Simulation summary

When a (100)-oriented surface of O4SiSn in P-421m (slab thickness = 8.9 Å) is calculated with GGA-PBEsol, the average nearest-neighbor distance is 1.798 Å, the slab thickness between the outermost nuclei is 8.772 Å and the closest atom–atom distance is 1.683 Å.
We ran r2SCAN+D3(BJ) on an ultrathin sheet of Ga2SSe in C2/m (2 ML) and found that its average nearest-neighbor distance is 2.365 Å, its thickness between the outermost atoms is 12.75 Å and its average interlayer distance d is 7.940 Å.
When a (001)-oriented surface of I2Pb in P42/mnm (slab thickness = 9.5 Å) is calculated with GGA-PBEsol, the average nearest-neighbor distance is 3.011 Å, the slab thickness between the outermost nuclei is 7.400 Å and the closest atom–atom distance is 2.991 Å.
When a (110)-oriented surface of L21 Fe2SnTi (slab thickness = 6.3 Å) is calculated with GGA-PBEsol (remark: doubtful), the average nearest-neighbor distance is 2.484 Å, the slab thickness between the outermost nuclei is 4.734 Å and the closest atom–atom distance is 2.421 Å.
When a (11-20)-oriented surface of HgSeTeZn in R3m (slab thickness = 4.3 Å) is calculated with GGA-PBEsol, the average nearest-neighbor distance is 2.478 Å, the slab thickness between the outermost nuclei is 2.637 Å and the closest atom–atom distance is 2.388 Å.
We ran GGA-PBE on a (100)-oriented surface of O2PtRb3 in P42/mnm (slab thickness = 9.7 Å) and found that its average nearest-neighbor distance is 2.317 Å, its slab thickness between the outermost nuclei is 8.065 Å and its closest atom–atom distance is 1.900 Å.
When a (100)-oriented surface of HfN4Nb3 in Imm2 (slab thickness = 6.0 Å) is calculated with GGA-PBE, the average nearest-neighbor distance is 2.085 Å, the slab thickness between the outermost nuclei is 4.592 Å and the closest atom–atom distance is 2.002 Å.
When a (11-20)-oriented surface of C2NbTa in P-6m2 (slab thickness = 9.1 Å) is calculated with GGA-PBEsol, the average nearest-neighbor distance is 2.152 Å, the slab thickness between the outermost nuclei is 7.460 Å and the closest atom–atom distance is 2.021 Å.
When a (110)-oriented surface of Al4Ni3Pt in P4/mmm (slab thickness = 8.2 Å) is calculated with GGA-PBEsol, the average nearest-neighbor distance is 2.454 Å, the slab thickness between the outermost nuclei is 6.434 Å and the closest atom–atom distance is 2.365 Å.
We ran GGA-PBEsol on the (010) surface of Ta2O5 in Pmmn (19.5 Å film) and found that its average nearest-neighbor distance is 1.916 Å, its slab thickness between the outermost nuclei is 17.47 Å and its closest atom–atom distance is 1.876 Å.
We ran GGA-PBE on a (010)-oriented surface of GeNi2Si in Pmn21 (slab thickness = 5.3 Å) and found that its average nearest-neighbor distance is 2.355 Å, its slab thickness between the outermost nuclei is 4.594 Å and its closest atom–atom distance is 2.294 Å.
When a (110)-oriented surface of NbNiSi in F-43m (slab thickness = 6.0 Å) is calculated with GGA-PBE, the average nearest-neighbor distance is 2.397 Å, the slab thickness between the outermost nuclei is 4.135 Å and the closest atom–atom distance is 2.355 Å.
We ran PBE+D3(BJ) on an ultrathin sheet of MoTe2 in P21/m (2 ML) and found that its average nearest-neighbor distance is 2.725 Å, its thickness between the outermost atoms is 10.71 Å and its average interlayer distance d is 6.614 Å.
We ran GGA-PBE on a (110)-oriented surface of L10 NiPt in P4/mmm (slab thickness = 7.7 Å) and found that its average nearest-neighbor distance is 2.592 Å, its slab thickness between the outermost nuclei is 5.704 Å and its closest atom–atom distance is 2.579 Å.
We ran GGA-PBEsol on the (110) surface of NbRuCoAl in P4mm (6.5 Å film) and found that its average nearest-neighbor distance is 2.514 Å, its slab thickness between the outermost nuclei is 4.468 Å and its closest atom–atom distance is 2.398 Å.
When a (111)-oriented surface of antifluorite Mg2Si (slab thickness = 7.3 Å) is calculated with GGA-PBEsol, the average nearest-neighbor distance is 2.698 Å, the slab thickness between the outermost nuclei is 5.098 Å and the closest atom–atom distance is 2.665 Å.
We ran GGA-PBE on a (11-20)-oriented surface of AlInN4Sc2 in P3m1 (slab thickness = 8.7 Å) and found that its average nearest-neighbor distance is 1.994 Å, its slab thickness between the outermost nuclei is 7.227 Å and its closest atom–atom distance is 1.808 Å.
When a (0001)-oriented surface of Au2Ga2In in P63/mmc (slab thickness = 6.4 Å) is calculated with r²SCAN, the average nearest-neighbor distance is 2.606 Å, the slab thickness between the outermost nuclei is 4.319 Å and the closest atom–atom distance is 2.541 Å.
We ran GGA-PBE on the (100) surface of Co2CSe in Pmn21 (4.2 Å film) and found that its average nearest-neighbor distance is 1.891 Å, its slab thickness between the outermost nuclei is 3.540 Å and its closest atom–atom distance is 1.454 Å.
We ran GGA-PBE on a (110)-oriented surface of AgPb in Pm-3m (slab thickness = 10.3 Å) and found that its average nearest-neighbor distance is 3.098 Å, its slab thickness between the outermost nuclei is 7.890 Å and its closest atom–atom distance is 3.086 Å.
When a (11-20)-oriented surface of CCrNTi in R3m (slab thickness = 5.9 Å) is calculated with GGA-PBEsol (remark: not the ground state), the average nearest-neighbor distance is 1.877 Å, the slab thickness between the outermost nuclei is 4.498 Å and the closest atom–atom distance is 1.817 Å.
When a (10-10)-oriented surface of melonite (NiTe2) (slab thickness = 10.0 Å) is calculated with GGA-PBEsol, the average nearest-neighbor distance is 2.501 Å, the slab thickness between the outermost nuclei is 8.626 Å and the closest atom–atom distance is 2.497 Å.
When a (100)-oriented surface of NbS2 in P42/mnm (slab thickness = 9.0 Å) is calculated with GGA-PBEsol, the average nearest-neighbor distance is 2.366 Å, the slab thickness between the outermost nuclei is 8.734 Å and the closest atom–atom distance is 2.315 Å.
When a (001)-oriented surface of C3Ta2V in Immm (slab thickness = 9.3 Å) is calculated with GGA-PBE, the average nearest-neighbor distance is 2.115 Å, the slab thickness between the outermost nuclei is 7.705 Å and the closest atom–atom distance is 2.071 Å.
When a (010)-oriented surface of Cd3MgS2Se2 in Cm (slab thickness = 8.4 Å) is calculated with GGA-PBEsol, the average nearest-neighbor distance is 2.481 Å, the slab thickness between the outermost nuclei is 6.998 Å and the closest atom–atom distance is 2.392 Å.
When a (110)-oriented surface of GeIrNiSi in Pmm2 (slab thickness = 4.5 Å) is calculated with r²SCAN, the average nearest-neighbor distance is 2.380 Å, the slab thickness between the outermost nuclei is 2.439 Å and the closest atom–atom distance is 2.361 Å.
When a (001)-oriented surface of OSeZr in P213 (slab thickness = 11.6 Å) is calculated with GGA-PBEsol, the average nearest-neighbor distance is 2.218 Å, the slab thickness between the outermost nuclei is 9.909 Å and the closest atom–atom distance is 1.899 Å.
We ran PBE+D3(BJ) on an ultrathin sheet of Bi2S6SbY in Cm (2 ML) and found that its average nearest-neighbor distance is 2.672 Å, its thickness between the outermost atoms is 15.53 Å and its average interlayer distance d is 9.114 Å.
We ran GGA-PBEsol on a (110)-oriented surface of B2 CoHf (slab thickness = 13.2 Å) (remark: not the ground state) and found that its average nearest-neighbor distance is 2.624 Å, its slab thickness between the outermost nuclei is 11.11 Å and its closest atom–atom distance is 2.503 Å.
When a (10-10)-oriented surface of Mn2NiO3 in P-3m1 (slab thickness = 8.0 Å) is calculated with GGA-PBEsol (remark: doubtful), the average nearest-neighbor distance is 1.951 Å, the slab thickness between the outermost nuclei is 6.682 Å and the closest atom–atom distance is 1.877 Å.
When the (110) surface of TiMoN in I41md (5.9 Å film) is calculated with r²SCAN, the average nearest-neighbor distance is 1.976 Å, the slab thickness between the outermost nuclei is 4.524 Å and the closest atom–atom distance is 1.866 Å.
When a (100)-oriented surface of PtSi2Zr in Pmn21 (slab thickness = 8.1 Å) is calculated with GGA-PBEsol, the average nearest-neighbor distance is 2.525 Å, the slab thickness between the outermost nuclei is 6.266 Å and the closest atom–atom distance is 2.451 Å.